DFT results

r2SCAN + SOC run on SrSnN2 (I-42d) finished: valence spin splitting = 0.00 meV, conduction spin splitting = 0.00 meV
r2SCAN + SOC run on thallium mercury palladium chloride Tl2HgPdCl6 (C2/m, No. 12) finished: valence spin splitting = 0.00 meV, valence spin splitting coefficient α = 0.00 eV Å, conduction spin splitting = 0.00 meV, conduction spin splitting coefficient α = 0.00 eV Å
r2SCAN + SOC run on lead tin bromide Pb3SnBr8 (R-3m, No. 166) finished: valence spin splitting = 0.00 meV, valence spin splitting coefficient α = 0.00 eV Å, conduction spin splitting = 0.00 meV, conduction spin splitting coefficient α = 0.00 eV Å
r2SCAN + SOC run on germanium(II) sulfide (GeS) (P6_3mc, No. 186) finished: valence spin splitting = 8 meV, valence spin splitting coefficient α = 0.08 eV Å, conduction spin splitting = 30 meV